With DFT-r2SCAN, we obtain for the (001) surface of Pt3Ge2Si2 (C2/m) (10.0 Å film) a mean distance to the nearest neighbour of 2.440 Å, a distance between the film's outermost nuclei of 8.301 Å and a shortest distance between two atoms of 2.389 Å.

With DFT-r2SCAN, we obtain for monoclinic Al₂GaInN₄ (C2/m) a volume of 9.7 Å³ per atom.